Simulation summary

| formula | symmetry | method | enthalpy of formation [eV/atom] | lab value |
|---|---|---|---|---|
| SrLaAl | I4/mmm | r2SCAN | -0.1 | - |
| Bi2VTe5 | P-1 | r2SCAN+rVV10 | -0.3 | - |
| HgCoF6 | Fm-3m | HSE06 | -1.6 | - |
| Mn4N3 | C2/m | r2SCAN | -0.6 | - |
| Pb2PoS | R-3m | r2SCAN+rVV10 | -0.5 | - |
| Y2MgO4 | P21/c | r2SCAN | -3.5 | - |
| InTiF4 | Pnna | r2SCAN+U | -3.1 | - |
| Ti2Au5As2 | Pmc21 | r2SCAN+rVV10 | -0.4 | - |
| gallium suboxide | P21/c | r2SCAN | -1.1 | Ga2O (phase not stated): formation enthalpy -85 kcal/mol (298 K) |
| MgZrAs2Se6 | P21/c | r2SCAN+rVV10 | -0.8 | - |
| ZrTi2C | R-3m | r2SCAN | -0.5 | - |
| K4Cu2(O2)(OH)6·10H2O | P-1 | r2SCAN+rVV10 | -1.1 | - |
| kagome iron monostannide | - | r2SCAN | 0.1 | - |
| Na4(OCN)I3 | Pnma | r2SCAN | -1.3 | - |
| RuSi2O6 | C2/c | r2SCAN | -2.3 | - |
| Ba2CuCoN2 | Pbcm | r2SCAN | -0.5 | - |
| Sc2I2Br | C2/m | r2SCAN+D4 | -1.3 | - |
| CuPtSe2 | C2/m | r2SCAN+rVV10 | -0.2 | - |
| TaRh3Ge3 | Pnma | r2SCAN | -0.4 | - |
| magnesium metasilicate | C2/m | r2SCAN | -2.8 | MgSiO3 (Pbca): formation enthalpy -1546 kJ/mol (298 K) |
| MgTa2O5 | C2 | r2SCAN | -3.0 | - |
| Mg3SnP2Se2 | Pnma | r2SCAN+rVV10 | -0.9 | - |
| Ca4Zn2NiO2S5 | C2/m | r2SCAN | -1.8 | - |
| ZrCoNi2P | I-4m2 | r2SCAN+rVV10 | -0.6 | - |
| Nb2InSn | Cm | r2SCAN | -0.1 | - |
| CrRhSn2 | P-3m1 | r2SCAN | -0.2 | - |
| CoPdAu6 | Fm-3m | PBEsol | 0.1 | - |
| AgGeSb2 | Pm | r2SCAN+rVV10 | 0.1 | - |
| Zr2MnCoSi2 | P21/m | r2SCAN | -0.8 | - |
| MgBe5N4 | R3m | r2SCAN | -1.2 | - |
| CoFe2In3AlO10 | R3m | r2SCAN+U | -2.0 | - |
| In3WO6 | P2/c | r2SCAN | -1.6 | - |